[PBEsol+D3(BJ)] AlGaP2 (P-4m2): GaP–AlP mixing energy (F-43m endmembers as reference) = 2.959 meV per atom